Calculated properties

r²SCAN+rVV10 predicts that orthorhombic Ga₂SrSe₂S₂ in Cccm, orthorhombic (for T = 600 K) has a lattice thermal conductivity along the a axis of 2.4 W/mK, a κ_L along b of 1.2 W/mK and a lattice thermal conductivity along the c axis of 1.2 W/mK.
DFT (r2SCAN) gives monoclinic EuOHBr in C2/m, monoclinic a r.m.s. amplitude of vibration of europium parallel to the a axis at 298 K of 0.141 Å, a u_rms(Eu) along b at 298 K of 0.114 Å, an rms vibrational amplitude of europium in the c direction at 298 K of 0.128 Å, a r.m.s. amplitude of vibration of oxygen parallel to the a axis at 298 K of 0.133 Å, a u_rms(O) along b at 298 K of 0.119 Å and an rms vibrational amplitude of oxygen in the c direction at 298 K of 0.148 Å.